DFT results

According to MACE-MPA-0+D3(BJ) (machine-learned potential), a neutral Sb monovacancy (VSb) (site 1 of 3) in In2 P1 Sb1 (P3m1, no. 156) (36-atom supercell, elemental reference states) has a formation energy of 1.00 eV. According to HSE06, a neutral S antisite on the Te site (STe) (site 1 of 6) in Cd5 S1 Te6 Zn2 (P1, no. 1) (28-atom supercell, elemental reference states) (remark: doubtful: it includes the strain energy of another functional's geometry) has a formation energy of -0.34 eV. At the r2SCAN level, a (110) surface slab of As1 Mn1 Mo1 (around 8 Å in thickness, indices relative to the ordered structure's axes) (remark: doubtful) shows a WF of 4.35 eV. According to r2SCAN, As2 Cd2 Co1 O8 (P-1, no. 2) has a largest local magnetic moment (spin contribution) of 2.672 Bohr magnetons.